Q: What does HSE06 hybrid DFT give for neutral H at an interstitial site in HfIn2MgO6 (space group R3, #146) (40-atom simulation cell, with respect to the elemental phases) (remark: doubtful: it includes the strain energy of another functional's geometry)?
A: The energy of formation is 1.91 eV.

Q: What does r²SCAN+D3(BJ)-ATM give for a neutral missing N atom (next to 3 Al and 1 Sc) in ordered Sc0.4Al0.6N (space group Imm2, #44) (50-atom simulation cell, with respect to the elemental phases)?
A: The energy of formation is 5.15 eV.

Task: estimate the HSE06 hybrid DFT result for the (100) surface of AgInSe2 (space group Pna21) (7.3 Å film).
Answer: ionization potential (IP) 6.26 eV

Task: estimate the HSEsol result for B-Ta2O5.
Answer: computed bandgap energy 4.54 eV
In the lab, Ta2O5 (phase not stated) shows a band gap of 4.0 eV (approximate).

Task: estimate the r2SCAN meta-GGA result for MgCdZn4P4 (space group C2/m).
Answer: volume per atom 17.7 Å^3/atom

Task: estimate the r2SCAN meta-GGA result for ordered Sn0.6Ge0.4 (space group Cm, #8).
Answer: formation energy 0.24 eV atom⁻¹

Q: What does PBEsol+DMFT give for Pd3V (space group Pm-3m, #221) (remark: not the ground state)?
A: The largest paramagnetic-state d-shell local moment at long times is 1.636 μ_B and the largest instantaneous d-shell moment m_inst is 2.388 μ_B.

Q: What does SCAN+rVV10 give for La6GeTe3S2 (space group C2/m, #12)?
A: The density of states N(E) averaged over approximately EF ± 0.4 eV is 0.442 states/eV per atom.